HSE06 on r2SCAN+rVV10 geometries gives a 5-layer stack of MoS2 in AbA CaC AcA BaB AbA stacking (sites lettered from the bottom, anions in capitals) (remark: not checked against measurements) a CBM at K vs. vacuum (top surface) of -4.219 eV, a layer 1 contribution to the CBM (layers counted from the bottom) of 0.00 %, a layer 2 contribution to the CBM (layers counted from the bottom) of 0.00 %, a layer 3 contribution to the CBM (layers counted from the bottom) of 0.00 %, a layer 4 contribution to the CBM (layers counted from the bottom) of 100 % and a layer 5 contribution to the CBM (layers counted from the bottom) of 0.00 %.
HSE06 on r2SCAN+rVV10 geometries predicts that a 5-layer stack of BN in Ab Ca Ab Ca Ac stacking (sites lettered from the bottom, anions in capitals) (remark: not checked against measurements) has a conduction band minimum at M relative to the top vacuum level of -0.976 eV, a layer 1 contribution to the CBM (layers counted from the bottom) of 6 %, a layer 2 contribution to the CBM (layers counted from the bottom) of 17 %, a layer 3 contribution to the CBM (layers counted from the bottom) of 45 %, a layer 4 contribution to the CBM (layers counted from the bottom) of 25 % and a layer 5 contribution to the CBM (layers counted from the bottom) of 8 %.